Calculations on a Si atom (in H8NSi3; bonded to 3 H and N; one of 2 alike) of the adsorbed product of the step O-H* + SiH3(NSi2H6) → O-SiH2(NSi2H6)* + H2 on amorphous SiO2 with 4.1 OH per nm² (coverage 0.69 per nm²) with r2SCAN on r2SCAN+rVV10 geometries (remark: one small patch, and a learned potential made the glass; the surface is metastable, as it has a lower form; the product may have lower forms) yield a ground-state QTAIM charge of Si of 2.72 e, a Bader atomic charge q(Si) in the core-hole final state, hole charge counted of 2.06 e, a Bader electron gain ΔN of the adsorbate in response to core ionization (overestimates the transferred charge) of 0.07 and a range of initial-state Si 2p3/2 core-level shifts among like atoms (max − min) of 0.30 eV.

Calculations on a surface Si atom (bonded to 3 Si, and to Al of the adsorbate; level with the adsorbate-free surface's top heavy atom) beside the adsorbed product of the step Si-H* + AlMe2(OiPr) → Si-AlMe(OiPr)* + CH4 on Si(100)-(2×1), with one H on each dimer atom (coverage 0.85 per nm²) with r2SCAN on r2SCAN+rVV10 geometries (remark: the product may have lower forms) yield a ground-state QTAIM charge of Si of -0.47 e and a Bader atomic charge q(Si) in the core-hole final state, hole charge counted of -1.57 e.